Simulation summary

Sn monomer on Os(0001) by r²SCAN+rVV10 => d_min(adatom–Os) at the saddle point of the lowest-energy hopping path 2.70 Å, vertical distance above the clean surface's outermost atom at the saddle of the minimum-barrier hop 2.31 Å, Bader charge at the transition state of the lowest-barrier hop 0.49 e, absolute Hirshfeld spin moment of the adatom at the saddle point of the easiest hop 0.00 μ_B